compound & symmetry & case & method & remark & bulk resistivity at room temperature [uOhm cm] \\
\hline
Nb4GePN2 & P-6m2 & - & GGA-PBEsol & - & 33.7 \\
Si2 Ta1 W2 Zr1 & Fmm2, no. 42 & - & r²SCAN & - & 54.5 \\
Mo3 N6 Nb1 Ti2 & R3, no. 146 & - & r²SCAN & doubtful: differences from other cells or methods may come from unequal k-meshes, smearings or other settings & 46.7 \\
Al1 Hf1 In1 Zr1 & P4mm, no. 99 & constrained to the HfTiInAl lattice & r²SCAN & - & 17.4 \\
Ag1 Cu2 Pt1 & P2/m, no. 10 & - & GGA-PBEsol & - & 3.7 \\
ordered TiIn0.2Al0.8 & P4/mmm, no. 123 & - & GGA-PBEsol & - & 22.2 \\
Cu3 W2 Zn1 & P4/mmm, no. 123 & - & GGA-PBEsol & - & 14.5 \\
ordered Mo0.5W0.5O2 & P-42_1m, no. 113 & - & GGA-PBEsol & doubtful & 46.7 \\
Cu2STe & P-4m2 & +2.4% biaxial strain in the (100) plane, other dimensions held & r²SCAN & - & 24.3 \\
Cu1 Hf1 Ti1 Zn1 & P4mm, no. 99 & - & GGA-PBEsol & - & 24.3 \\
C2 N2 Ti3 V1 & Cmmm, no. 65 & - & GGA-PBEsol & - & 22.9 \\
Ge2 Hf1 Sb2 Zr1 & P4mm, no. 99 & constrained to the ZrNbGe2Sb2 lattice & GGA-PBEsol & - & 16.7 \\
Ir2B3 & P63/mmc & - & GGA-PBEsol & - & 44.1 \\
Si6 V1 W2 & C222, no. 21 & - & GGA-PBEsol & - & 29.8 \\
Pd1 Sn1 Te2 & R-3m, no. 166 & - & r²SCAN & - & 20.6 \\
NbRu2Ti & Fm-3m & - & r²SCAN & - & 46.8 \\
Ag1 Al3 Co2 & P4/mmm, no. 123 & - & r²SCAN & - & 13.6 \\
PdSbSe & Pmn21 & - & GGA-PBEsol & - & 28.9 \\
Ca2 Ge2 Ni1 Ru1 & P-4m2, no. 115 & - & GGA-PBEsol & - & 35.0 \\
GaAl2N2P & P3m1 & - & GGA-PBEsol & - & 43.4 \\
In1 Ni1 Pd1 Sc1 & F-43m, no. 216 & - & r²SCAN & - & 18.0 \\
La2 P1 Te1 & P4/mmm, no. 123 & - & r²SCAN & - & 23.7 \\
Cu1 In3 Y1 & I4mm, no. 107 & - & GGA-PBEsol & - & 20.7 \\
CaZnIn & C2/m & - & r²SCAN & - & 24.1 \\
HfZrCN & P-6m2 & - & r²SCAN & - & 35.0 \\
Ag1 Ga1 Sr2 & Fm-3m, no. 225 & - & r²SCAN & - & 34.5 \\
In1 Mg5 & R32, no. 155 & - & GGA-PBEsol & - & 8.3 \\
C1 Hf2 N1 & Pmmn, no. 59 & - & r²SCAN & - & 11.3 \\
Ga1 Ni1 Sb1 & R-3m, no. 166 & - & GGA-PBEsol & - & 15.1 \\
B2 Se1 Te1 Zr4 & P-6m2, no. 187 & - & GGA-PBEsol & - & 40.5 \\
Ir2 Nb1 Ti3 & Cmmm, no. 65 & - & GGA-PBEsol & - & 16.1 \\
Ta2HfW5 & P-4m2 & - & r²SCAN & - & 10.7 \\